Calculated properties

Task: estimate the RS-DDH result for NbScSrBaO6 [Cm].
Answer: computed energy gap 4.87 eV

Q: What does r2SCAN+D3(BJ)-ATM give for ZrLiRbF6 [P312] (remark: doubtful)?
A: The harmonic average of the effective mass of holes over crystal directions is 6.787 m₀.

Q: What does HSE06 hybrid DFT give for HfTi2Al4 [I4/mmm]?
A: The lowest ω_opt(Γ) (< 0 if imaginary) is 103.1 1/cm.

Task: estimate the GGA-PBEsol result for ZnLiRbO2 [P3m1].
Answer: lowest ω_opt(Γ) (< 0 if imaginary) 84.63 1/cm, ⟨ε∞⟩ 3.886 and long-wavelength refractive index n∞ averaged over polarisation directions 1.971